Simulation summary

Compound  Symmetry  Theory  Remark  Result
Ba2SnTe3  P-3m1  r2SCAN meta-GGA  doubtful  direction-averaged hole mass m_h (harmonic mean) 0.751 m_0
Ba₂RhTaO₆  #225  GGA-PBEsol  doubtful  direction-averaged hole mass m_h (harmonic mean) 2.003 m_0
Cs₂SbOF₅  #107  AM05  doubtful  direction-averaged hole mass m_h (harmonic mean) 3.357 m_0
MgCd₃Se₂Te₂  #38  GGA-PBEsol  -  direction-averaged hole mass m_h (harmonic mean) 0.196 m_0; Voigt–Reuss–Hill shear modulus 14.06 GPa; Hill-averaged Young's modulus 38.18 GPa; Poisson's ratio (Hill) 0.358; longitudinal wave speed c_L in a polycrystal 3.479 km s⁻¹; polycrystalline transverse sound velocity 1.638 km s⁻¹
Li₃LuAs₂  #164  r2SCAN meta-GGA  -  direction-averaged hole mass m_h (harmonic mean) 0.274 m_0
Ga3AlP2Sb2  Cmm2  mBJ  -  direction-averaged hole mass m_h (harmonic mean) 0.213 m_0
ZnCdAl₂Ga₂O₈  #12  r2SCAN meta-GGA  doubtful  direction-averaged hole mass m_h (harmonic mean) 1.510 m_0
In4GaP4As  I-4m2  GGA-PBEsol  -  direction-averaged hole mass m_h (harmonic mean) 0.093 m_0; Voigt–Reuss–Hill shear modulus 33.51 GPa; Hill-averaged Young's modulus 86.19 GPa; C11 118.7 GPa; C12 29.64 GPa
ZnPb₃S₄  #12  r2SCAN meta-GGA  doubtful: it relaxed to a cell whose proportions differ from the given one's by over 8%  direction-averaged hole mass m_h (harmonic mean) 0.298 m_0; Voigt–Reuss–Hill shear modulus 17.12 GPa; Hill-averaged Young's modulus 42.49 GPa; Poisson's ratio (Hill) 0.241; longitudinal wave speed c_L in a polycrystal 2.764 km s⁻¹
In3GaAl2Sb6  P-4m2  r2SCAN meta-GGA  -  direction-averaged hole mass m_h (harmonic mean) 0.094 m_0
BaCaZnS₃  #63  r2SCAN meta-GGA  -  direction-averaged hole mass m_h (harmonic mean) 0.659 m_0
CdBe₇S₅Se₃  #156  r2SCAN meta-GGA  -  direction-averaged hole mass m_h (harmonic mean) 0.703 m_0